Calculated properties

Formula; Symmetry; Case; Functional; Dimensionless figure of merit at 900 K, optimised over electron concentration, with the phonon thermal conductivity scaled from 300 K
Pb2HfSe4; Pbam, no. 55; temperature: 300; derived from AMSET without the carriers' screening of phonons (r²SCAN's bands fitted to HSE06's, with spin-orbit coupling), and from the phonons' Boltzmann equation (r²SCAN+rVV10); 1.24
AgScTe2; R3m, no. 160; temperature: 900, bands: hse06, carriers: electrons, doping: 19; derived from AMSET without the carriers' screening of phonons (r²SCAN's bands fitted to HSE06's, with spin-orbit coupling), and from the phonons' Boltzmann equation (r²SCAN); 2.15
Ag3TaSe4; P-43m, no. 215; temperature: 300; derived from AMSET without the carriers' screening of phonons (r²SCAN's bands fitted to HSE06's, with spin-orbit coupling), and from the phonons' Boltzmann equation (r²SCAN+rVV10); 1.73
KBaYMoO6; F-43m, no. 216; temperature: 300; derived from AMSET without the carriers' screening of phonons (r²SCAN's bands fitted to HSE06's, with spin-orbit coupling), and from the phonons' Boltzmann equation (r²SCAN); 0.54